DFT results

Q: What does r2SCAN give for K2TiN2 (P-3m1) (-2.4% biaxial strain in the (0001) plane)?
A: The volume is 17.7 Å^3/atom.